Simulation summary

SevenNet-l3i5 (machine-learned potential) gives the point defect Cu_Pt in La6Ir2PtNi (R3) (1 in 4) a substitution energy of 2.28 eV. BEEF-vdW gives Zr substituting for Sc in Sc2AgSi2 (P4/mbm) (1 in 12) (remark: doubtful: it includes the strain energy of another functional's geometry) a substitution energy of -0.08 eV. r2SCAN meta-GGA predicts that Mg substituting for Al (next to 8 Al and 4 Rh) in Rh2Al5 (P63/mmc) (1 in 20) has a substitution energy of 0.55 eV. DFT (PBEsol) gives Ge substituting for P in Fe2P2O7 (C2/m) (1 in 6) (remark: doubtful: the cells may differ in a second way, such as a distortion that only some of them made, so their differences needn't come from the stated change) a substitution energy of 1.64 eV. DFT (PBEsol) predicts that As substituting for P (site 2 of 2) in Sr8AuP5 (I-4) (1 in 10) has a substitution energy of -0.10 eV. HSE06 hybrid DFT predicts that the point defect Co_Ge in Y2GeO5 (C2/c) (1 in 4) (remark: doubtful: it includes the strain energy of another functional's geometry) has a substitution energy of 3.38 eV. HSE06 hybrid DFT gives the point defect Mn_Ru in Heusler VRu2Ga (1 in 16) a substitution energy of 2.57 eV. OFR2 gives Na substituting for Ti in Ti2AlN (P63/mmc) (1 in 16) (remark: doubtful: it includes the strain energy of another functional's geometry) a substitution energy of 3.32 eV. SOGGA11 gives Y substituting for Sn in Cu2ZnSnSe4 (I-42m) (1 in 4) (remark: doubtful: it includes the strain energy of another functional's geometry) a substitution energy of -2.94 eV. vdW-DF3-opt2 gives the point defect Sc_In (site 2 of 3) in ordered In0.5Ga0.5N (Pm) (1 in 6) a substitution energy of -3.44 eV. r2SCAN meta-GGA gives the point defect Pt_Ir (next to 7 Ir and 5 Ti) in TiIr2 (C2/m) (1 in 24) a substitution energy of -0.27 eV. HSE06 hybrid DFT gives the point defect Sb_Al in MnAl (P4/mmm) (1 in 16) (remark: doubtful: it includes the strain energy of another functional's geometry) a substitution energy of 1.00 eV. r2SCAN+D3(BJ) gives the point defect Li_Ga in chalcopyrite CuGaTe2 (1 in 8) a substitution energy of -0.24 eV. DFT (PBEsol) gives Al substituting for In in In2Ga2PAs3 (Amm2) (1 in 8) a substitution energy of -0.57 eV. SCAN predicts that the point defect Zr_Al in A15 Mo3Al (1 in 8) (remark: doubtful: it includes the strain energy of another functional's geometry) has a substitution energy of 2.08 eV. AM05 predicts that the point defect Sc_V in D022 VAl3 (I4/mmm) (1 in 9) (remark: doubtful: it includes the strain energy of another functional's geometry) has a substitution energy of 0.07 eV.